Within HISS, an O vacancy decorated with 2 F near the interface of amorphous SiO₂ on amorphous InGaZnO₄ (model no. 2) (a-InGaZnO₄ side of interface 1, d = 1.2 Å) (remark: one site in one model; the defect moves or rebonds away from this site; a nearby site is lower; a lower structure may be missing; not checked against measurements) is found to have a passivation energy with respect to molecular F₂ for E_F at midgap of amorphous InGaZnO₄ (exothermic < 0) of -4.98 eV and a passivation reaction energy (negative if exothermic) from 2 HF, releasing H₂, Fermi level at mid-gap of amorphous InGaZnO₄ of 1.10 eV.